{"compound": "InN", "space_group": "P63mc, No. 186", "system": "basal 30° Shockley partial, Burgers vector 1/3⟨1-100⟩, line along ⟨11-20⟩, glide plane (0001), core structure: glide set, unreconstructed, dipole array with cores 17 Å apart", "method": "HSE06 on r²SCAN geometries", "remark": "this method missed its lab check; the cell has little or no gap, so it may not be converged; bands overlap or are partly filled", "highest occupied electronic state of the two cores, referenced to the bulk valence band edge (bulk Eg = 0.68 eV) [eV]": 1.48, "lowest unoccupied state above the bulk valence band maximum, over both dislocation cores, for a bulk band gap of 0.68 eV [eV]": 1.48}
{"compound": "α-quartz SiO2", "space_group": "P3221", "system": "F on O's site, charge +1, atom: O with 2 Si at 1.58 to 1.64 Å, 2.6 Å from the defect", "method": "HSE06 ΔSCF on r²SCAN geometries", "remark": "such values missed their lab check", "ΔBE(O 1s) vs. defect-free bulk [eV]": 1.56}
{"compound": "amorphous In-Ga-Zn oxide (In:Ga:Zn = 2:2:1)", "system": "In atom (bonded to 5 O; to 4 O without the defect; 3.43 Å from the defect) at interstitial H (charge +1; as a hydroxyl; nearest metals Zn at 2.4 Å, Zn at 2.4 Å, In at 2.7 Å, In at 3.4 Å and Ga at 3.5 Å)", "method": "HSE06 on r²SCAN geometries", "remark": "such values missed their lab check, which had only other elements; a learned potential made the glass; the sign means little, as η is near 1", "¹¹⁵In NQCC (C_Q) [MHz]": -360}
{"compound": "diamond cubic Si", "space_group": "Fd-3m, No. 227", "system": "Se–F complex (Se_Si–F_i), charge +1, C1 symmetry, local vibrational mode: the only one, mainly a stretch of Si-F", "method": "RPBE at r²SCAN's lattice", "harmonic frequency calculated in the 64-atom host supercell with one k-point [cm-1]": 775}
{"compound": "amorphous In-Ga oxide (In:Ga = 1:1)", "system": "O atom (bonded to 1 In and 2 Ga at 1.83 to 2.27 Å), defect-free, quenched sample 3", "method": "LAK on r²SCAN geometries", "remark": "such values missed their lab check; a learned potential made the glass", "¹⁷O quadrupole coupling constant (C_Q) [MHz]": 5.10}
{"compound": "tetragonal HfO2", "system": "F in an interstitial position", "method": "DFT-HSE06", "remark": "this charge state isn't settled", "shortest F–Hf bond length, q = +4 [Å]": 2.03, "shortest F–Hf bond length, q = +3 [Å]": 2.02, "shortest F–Hf bond length, q = +1 [Å]": 2.11, "shortest F–O bond length, q = -1 [Å]": 2.36}
{"compound": "InGaZnO4", "space_group": "P2/m, No. 10", "system": "vacancy–H complex (V_In–H_i), Ga and Zn ordered in rows, charge -1, spin 1/2, on the In site with 6 O at a mean 2.19 Å, about Cs symmetry, nucleus: In with 6 O at 2.10 to 2.27 Å, 2.23 Å from the atom with the most spin, mean of 2 alike", "method": "DD-PBE0 on HSE06 geometries", "¹¹⁵In nuclear quadrupole coupling constant [MHz]": 158, "Voronoi spin population of the atom [electrons]": -0.005}
{"compound": "Lu8Te", "space_group": "P-62m", "system": "r2SCAN structure", "method": "LAK + Boltzmann transport with a constant mean free path", "remark": "not checked against measurements", "three-axis-averaged transverse orbital Δρ/ρ(0) at Bℓ = 100 T nm (ℓ the mean free path) [%]": 2.1, "three-axis-averaged transverse orbital Δρ/ρ(0) at Bℓ = 1000 T nm (ℓ the mean free path) [%]": 68, "longitudinal Lorentz-force magnetoresistance Δρ/ρ0 (three-axis mean, B × mean free path = 100 T nm) [%]": 0.94, "longitudinal Lorentz-force magnetoresistance Δρ/ρ0 (three-axis mean, B × mean free path = 1000 T nm) [%]": 24}